crystal & symmetry & functional & bulk modulus K [GPa] \\
\hline
Pb$_{2}$YSbO$_{6}$ & C2/c & r2SCAN & 118 \\
Cs$_{2}$SnSe$_{3}$ & C2/m & r2SCAN+rVV10 & 15 \\
CaZn$_{7}$O$_{8}$ & P3m1 & r2SCAN & 136 \\
LiSmTe$_{2}$ & R-3m & r2SCAN+rVV10 & 36 \\